DFT results

The (010) surface of FeC6H2O4N2·2H2O (P-1) (ending in H over O, H and O) was studied in r2SCAN+rVV10, where its displacement of surface hydrogen atoms away from the middle of the slab equals 0.08 Å.
Within r2SCAN with HSE06 band edges, F at the O position in SiO2 (silicon(IV) oxide) (#122) (remark: further charges may be stable) is found to have a transition level ε(1-/1+) measured from the VBM of 5.20 eV and a transition level ε(1-/1+) measured down from the CBM of 2.51 eV.
The (331) surface plane of hieratite (KSF) (terminated by 2 F, with KF beneath, from the bulk band edges) was studied in HSE06, where its IP equals 10.10 eV.
a CsCl-type TiRh(110) slab (TiRh-terminated, with TiRh beneath) was studied in r²SCAN, where its tensile surface stress τ averaged over in-plane directions equals 3.4 N/m.
Within r2SCAN with HSE06 band edges, As on Se's site in chalcopyrite AgAlSe2 (I-42d) is found to have a number of unpaired electrons in the +1 charge state of 0.00, a number of unpaired electrons in the 0 charge state of 1 and a number of unpaired electrons in the -1 charge state of 0.00.
Li at the Ca position in Ca4Ta2O9 (#14) (4e site (0.38, 0.02, 0.07)) was studied in HSE06 (remark: further charges may be stable), where its transition level ε(1-/1+) measured from the VBM equals 1.00 eV and its transition level ε(1-/1+) measured down from the CBM equals 4.58 eV.
a L12 Pt3Zn(110) slab (#221) (terminated by half a layer of Pt, with PtZn beneath) was studied in r²SCAN, where its tensile surface stress τ averaged over in-plane directions equals 2.2 N/m.
One copper and one titanium atom with their lattice sites swapped in CuZnTi(PO4)3 (#161) (charge: 0) was studied in r²SCAN, where its E_f (close antisite pair) equals 0.15 eV.
Within r²SCAN, a random solid solution of Al0.933B0.067N (#186) is found to have a ΔE_mix of 59.8 meV per atom, an interaction parameter Ω of 1.922 eV per shared site, a ρ of 3.29 g/cm³ and a V/V_Vegard − 1 of 0.2 %.
Within r2SCAN+rVV10, the (100) surface plane of Se2O5 (diselenium pentoxide) (#14) (terminated by 2 O, with 3 O beneath) is found to have a tensile surface stress τ averaged over in-plane directions of 0.0 N/m.
Within r2SCAN with HSE06 band edges, N on O's site in Sc11Nb3O24 (P1) (site 1a at 0.44 0.84 0.76) is found to have a photoluminescence linewidth at 300 K for recombination of a conduction-band electron with the defect in charge state 0 of 0.73 eV.
a Ta4WMn(001) slab (#123) (Ta-terminated, with Mn beneath) was studied in r²SCAN, where its work function equals 4.27 eV.
Within r2SCAN+rVV10 with HSE06 band edges, F at the Se position in cristobalite-like germanium(IV) selenide (#122) (at the chemical potential limit most favorable to the defect) is found to have a formation energy in the +1 charge state with the Fermi level at the valence band maximum of 0.26 eV, a formation energy in the 0 charge state with the Fermi level at the valence band maximum of 1.12 eV and a formation energy in the -1 charge state with the Fermi level at the valence band maximum of 2.33 eV.
Within HSE06, a Ba2Nb2O7(100) slab (#36) (Ba2Nb2O7-terminated, with Ba2Nb2O7 beneath, from the bulk band edges) is found to have an IP of 6.19 eV.
The C self-interstitial in CaB2C2 (#140) (at the chemical potential limit most favorable to the defect) was studied in r2SCAN with HSE06 band edges, where its formation energy in the +3 charge state with the Fermi level at the valence band maximum equals 3.88 eV, its formation energy in the +2 charge state with the Fermi level at the valence band maximum equals 3.48 eV, its formation energy in the 0 charge state with the Fermi level at the valence band maximum equals 3.74 eV, its formation energy in the -1 charge state with the Fermi level at the valence band maximum equals 4.54 eV and its formation energy in the -2 charge state with the Fermi level at the valence band maximum equals 5.76 eV.
Within HSE06, a Sc2SeS2(011) slab (#71) (S-terminated, with Sc beneath, from the bulk band edges) is found to have a conduction band minimum below the vacuum level of 4.34 eV.
a Ni2CuAl3(001) slab (#123) (terminated by half a layer of Cu, with Al beneath) was studied in r²SCAN, where its surface formation energy equals 1.83 J/m2.
A Ga antisite on the S site in CaGa2S4 (calcium gallium sulfide) (#70) (Wyckoff site 32h, x = 0.0, y = 0.34, z = 0.5) was studied in DD-RSH-CAM (remark: further charges may be stable), where its transition level ε(2-/1-) measured from the VBM equals 3.51 eV, its transition level ε(2-/1-) measured down from the CBM equals 1.18 eV, its transition level ε(3-/2-) measured from the VBM equals 4.37 eV and its transition level ε(3-/2-) measured down from the CBM equals 0.32 eV.
Within r2SCAN with HSE06 band edges, Cr at the Ta position in orthorhombic bismuth orthotantalate is found to have a transition level ε(0/1+) measured from the VBM of 1.52 eV, a donor ionization energy (0/1+) of 2.94 eV, an acceptor ionization energy (1-/0) of 1.90 eV, a transition level ε(1-/0) measured down from the CBM of 2.56 eV, a transition level ε(2-/1-) measured from the VBM of 2.17 eV and a transition level ε(2-/1-) measured down from the CBM of 2.29 eV.
a Ca5Se4S(001) slab (#71) (terminated by half a layer of CaSe, with CaS beneath, from the bulk band edges) was studied in HSE06, where its conduction band minimum below the vacuum level equals 2.30 eV.
An Al monovacancy in GaAl3Sb4 (#215) was studied in r2SCAN+rVV10 with HSE06 band edges, where its spectral width of the emission at T = 300 K (h⁺ capture, initial q = -2) equals 0.17 eV.
Within HSE06, Mn at the Sc position in Y2ScInS6 (#146) (remark: further charges may be stable) is found to have a transition level ε(0/3+) measured from the VBM of 0.62 eV, a transition level ε(0/3+) measured down from the CBM of 2.03 eV, an acceptor ionization energy (1-/0) of 0.71 eV and a transition level ε(1-/0) measured down from the CBM of 1.94 eV.
The B–C complex (B(Si)–C(Si)) in diamond cubic elemental silicon was studied in HSE06, where its binding energy (energy released on pairing) for p-type limit, E_F = E_v equals -0.75 eV, its binding energy (energy released on pairing) for E_F = E_v + E_g/2 equals -0.75 eV, its binding energy (energy released on pairing) for n-type limit, E_F = E_c equals -0.75 eV and its binding energy (energy released on pairing) for neutral pair from neutral constituents equals -0.75 eV.
Within HSE06, a random alloy of As2Te2.222Se0.778 (C2/m) is found to have a calculated band gap in the presence of spin-orbit coupling of 0.75 eV, a calculated minimum vertical gap between the valence and conduction bands of 0.93 eV and a calculated band gap bowing parameter of 0.26 eV.